First-principles data

hexagonal AuInO2 in P6_3/mmc, (10-10)-oriented surface, against: TiO2 by HSE06, with the vacuum from r2SCAN -> ionisation potential at the HSE06 level 5.84 eV, HSE06 electron affinity 4.78 eV
trigonal Pb2(BO3)Br in P321, (0001)-oriented surface by HSE06, with the vacuum from r2SCAN+rVV10 -> ionisation potential at the HSE06 level 7.01 eV, HSE06 electron affinity 2.75 eV